At the PET-OMAD-S (machine-learned potential) level, NbW2Mo9 (space group Immm) shows a transverse speed of sound in a polycrystal of 2.821 km/s and an elastic Debye temperature of 377.6 K.